Simulation summary

| crystal | system | method | shortest central atom–ligand distance d(Cu–O) [Å] | max. central atom-ligand distance d(Cu-O) [Å] | Cu–N distance [Å] | smallest angle between Cu–N and Cu–O bonds at the same Cu atom [deg] | maximum N–Cu–O valence angle [deg] | O–Cu–O valence angle [deg] |
|---|---|---|---|---|---|---|---|---|
| gaseous Cu(acac)(py) | name: (acetylacetonato)(pyridine)copper | ωB97X-D3(BJ) | 1.902 | 2.135 | 1.943 | 102 | 163 | 95 |